WRuO4 (space group Cmmm, #65) was studied in PET-MAD-S 1.6 (machine-learned potential) (remark: without LO-TO splitting), where its highest-frequency Γ mode without LO–TO splitting equals 721 cm-1.

Within PET-OMAD-S (machine-learned potential), ordered Ga0.4Al0.6As0.2Sb0.8 (space group Imm2, #44) (remark: without LO-TO splitting) is found to have a highest-frequency Γ mode without LO–TO splitting of 337 cm-1.

SnSi2Ge3 (space group Pmn21) was studied in GGA-PBE (remark: without LO-TO splitting), where its highest-frequency Γ mode without LO–TO splitting equals 444 cm-1.

Within GGA-PBEsol, Zn3SeTe2 (space group P3m1) (remark: without LO-TO splitting) is found to have a highest-frequency Γ mode without LO–TO splitting of 217 cm-1.